formula & space group & theory & result \\
\hline
Sr3H5Br & Cmcm, No. 63 & hybrid DFT (HSE06) & computed electronic band gap 3.4 eV \\
V3ZnC & Cmcm, No. 63 & DFT (r2SCAN) & ωp 2.30 eV; Fermi velocity vF (rms) 1.92 ×10⁵ m/s; ρλ 19.3 ×10⁻¹⁶ Ω m²; ωp,min 1.51 eV; largest principal value of ωp 3.13 eV; figure of merit ρλ along the optimal transport axis 11.2 ×10⁻¹⁶ Ω m² \\
ScNb2Mn3 & P4/mmm, No. 123 & DFT (r2SCAN) & ε2^inter(3 eV) 13; ε2^inter(5 eV) 9.9 \\
olivine-type LiMnAsO4 & - & r²SCAN+U & E(VB) − E(VB−1) in the spin channel of the valence-band maximum 0.00 eV \\